DFT results

Compound & Space group & Theory & D$_{calc}$ [g/cc] & E$_{hull}$ (compound itself excluded from the hull) [meV per atom] & Cohesion energy [eV/atom] & observed \\
\hline
RuP4 & P-1 & r2SCAN+rVV10 & 4.79 & 7 & 4.71 & RuP4 (r (CdP4 type), P21/c): density = 4.86 g/cm³ (298 K, X-ray density) \\